HfRhAl<sub>5</sub> [P4/mmm]; r2SCAN; interband ε<sub>2</sub> at 3 eV 15; interband ε<sub>2</sub> at 5 eV 11
YCoIr [Imma]; r2SCAN; mean Bader charge on yttrium atoms 1.63 e; mean Bader charge on cobalt atoms -0.16 e; mean Bader charge on iridium atoms -1.46 e
KCeMnWO<sub>6</sub> [R3m]; r2SCAN+U; net magnetic moment μ 0.00 μB/atom
Sc<sub>5</sub>VN<sub>6</sub> [C2/m]; r2SCAN; K<sub>0</sub> 213 GPa
lanthanum mononitride [Pmmn]; r2SCAN; E<sub>hull</sub> 11 meV per atom; E<sub>coh</sub> 5.88 eV per atom; density 6.79 g/cm³; vs experiment: LaN (Fm-3m): cohesive energy = 289 kcal/mol (six-coordinate structure), density = 6.9 g/cm³ (X-ray density)
MnGaSn [I4/mmm]; r2SCAN (remark: metallic, and in good metals electrons carry most of the heat); B/G ratio 1.74; longitudinal acoustic velocity 4.06 km s⁻¹; transverse sound velocity 2.32 km s⁻¹; mean sound velocity v<sub>m</sub> 2.58 km s⁻¹; Debye temperature (Θ<sub>D</sub>) 288 K; κ<sub>ph</sub>,min 0.68 W/mK
MgMoRh6 [P4/mmm]; r2SCAN; Mo 4d PDOS per atom integrated over occupied states 5.0; occupied Mo 4d band center relative to the Fermi level -3.32 eV; Rh 4d PDOS per atom integrated over occupied states 8.3; occupied Rh 4d band center relative to the Fermi level -2.79 eV
Ti8Bi [I4/mmm]; r2SCAN; volume-normalised absorption cross-section of a small spherical particle in water over 400–700 nm 13 μm²/μm³; volume-normalised absorption cross-section of a small spherical particle in water over 700–1350 nm 4.2 μm²/μm³